Calculated properties

r2SCAN predicts that ordered K₀.₅Na₀.₅Ta₀.₅Nb₀.₅S₃ [P1] has a Voigt–Reuss–Hill shear modulus of 15.19 GPa, a Young's modulus (Voigt–Reuss–Hill average) of 39.69 GPa, a highest Γ-point phonon frequency of the simulation cell of 467.1 cm^-1, a Poisson's ratio (Voigt–Reuss–Hill average) of 0.306, an aggregate compressional wave velocity VP of 3.803 km/s and a transverse sound velocity vt of the polycrystalline aggregate of 2.010 km/s.
rev-vdW-DF2 predicts that ordered Al₀.₂₅In₀.₇₅Se [Cm] has a Voigt–Reuss–Hill shear modulus of 14.85 GPa, a Young's modulus (Voigt–Reuss–Hill average) of 37.45 GPa, a highest Γ-point phonon frequency of the simulation cell of 338.9 cm^-1, a mixing energy relative to InSe and AlSe in the R3m structure of 3.874 meV per atom and a Poisson's ratio (Voigt–Reuss–Hill average) of 0.261.
MACE-MPA-0 (machine-learned potential) predicts that CoRuPt₂Ni₆Al₆ [Imm2] has a Voigt–Reuss–Hill shear modulus of 53.76 GPa, a Young's modulus (Voigt–Reuss–Hill average) of 146.5 GPa, a highest Γ-point phonon frequency of the simulation cell of 337.9 cm^-1, a Poisson's ratio (Voigt–Reuss–Hill average) of 0.362, an aggregate compressional wave velocity VP of 5.321 km/s and a transverse sound velocity vt of the polycrystalline aggregate of 2.472 km/s.
r2SCAN gives V₂OF₄ [C2/c] a Voigt–Reuss–Hill shear modulus of 44.79 GPa, a Young's modulus (Voigt–Reuss–Hill average) of 114.6 GPa, a maximum local spin moment of 1.600 μ_B, a Poisson's ratio (Voigt–Reuss–Hill average) of 0.279, an aggregate compressional wave velocity VP of 6.077 km/s and a transverse sound velocity vt of the polycrystalline aggregate of 3.366 km/s.